Computed values

ZrSiTe (P4/nmm) by r2SCAN+rVV10 -> E_f -0.92 eV/atom
Ca4Au5Ge3 (P-6m2) by r2SCAN -> compression modulus 68 GPa
LaTe2 (Pma2) by r2SCAN -> width of the photon-energy range with indefinite permittivity 0.00 eV, C*ab 5, L* value 64, colour coordinate a* 4, yellowness (b*) -2, solar absorptance αs (flat surface) 57 %
Os3Ge7 (Im-3m), (111) surface by r2SCAN (remark: perhaps lowered by a distortion) -> surface energy σ 1.21 J/m2
cubic Bi₁₂RuO₂₀ (I23, no. 197) by r2SCAN -> inverse absorption coefficient α⁻¹ at 30.4 nm from time-dependent density functional theory 15.9 nm, inverse absorption coefficient α⁻¹ at 58.4 nm from time-dependent density functional theory 16.5 nm, reflectivity at 30.4 nm (TDDFT) 0.60 %, reflectivity at 58.4 nm (TDDFT) 4.5 %
tetragonal PuPd₈ (I4/mmm, no. 139) by r2SCAN (remark: the magnetic order is undecided) -> maximum local magnetic moment 4.09 μ_B, μ_0M_s 0.00 T, magnitude of the spin polarization at the Fermi level 0.00 %, magnetic energy difference ΔE = E_other − EFM (lowest-energy other order) -1 meV per magnetic atom
tetragonal CdZn₃Te₄ (I4̄2m, no. 121), temperature: 300 by r2SCAN -> maximum directional lattice thermal conductivity at 300 K from the Boltzmann transport equation with r2SCAN 7.82 W m⁻¹ K⁻¹, mean κ_lat at 300 K with no phonon–isotope scattering (r2SCAN phonon BTE) 7.86 W m⁻¹ K⁻¹, 4ph scattering rate Γ_4ph normalised by the total rate for heat-carrying modes at 300 K (BTE with r2SCAN force constants) 17.6 %, κ-weighted median phonon MFP (r2SCAN, BTE, 300 K) 170.9 nm, BTE-calculated LTC along the a axis at 300 K using r2SCAN 7.82 W m⁻¹ K⁻¹, κph(300 K) parallel to b from the Peierls–Boltzmann equation at the r²SCAN level 7.82 W m⁻¹ K⁻¹
SrCaMg (P4/nmm), pair: Ca Sr by a learned potential -> ML-potential energy change for the most favourable interchange of two atoms (ML-relaxed cells, not DFT-relaxed) 0.08 eV, machine-learned potential energy difference, lowest competing ordering minus the given structure, in cells relaxed by that potential and not by DFT (smallest cells, or any size if clearly below that structure) 3 meV per atom